Computed values

[PBEsol] Ba2MoO4 (I4/mmm): formation energy per atom = -2.6 eV atom⁻¹
[HSE06] Cs2NbClI5 (I4mm) (remark: doubtful: it includes the strain energy of another functional's geometry): formation energy per atom = -1.3 eV atom⁻¹
[PBEsol] monoclinic HfPd₂Au₆ (C2/m, No. 12): formation energy per atom = -0.3 eV atom⁻¹
[WC] cubic Ti₆InGaSe (F4̄3m, No. 216) (remark: doubtful: it includes the strain energy of another functional's geometry): formation energy per atom = -0.3 eV atom⁻¹
[PBEsol] tetragonal tantalum diarsenide (TaAs₂) (I4/mmm, No. 139): formation energy per atom = -0.3 eV atom⁻¹
[PBEsol] monoclinic ZrTi₃Si₄O₁₆ (C2, No. 5) (remark: doubtful: it relaxed to a cell whose proportions differ from the given one's by over 8%): formation energy per atom = -2.9 eV atom⁻¹
[OFR2] orthorhombic SrCaAuAl (Amm2, No. 38) (remark: doubtful: it includes the strain energy of another functional's geometry): formation energy per atom = -0.5 eV atom⁻¹
[PBEsol] GaAl3As2Sb2 (Pm): formation energy per atom = -0.2 eV atom⁻¹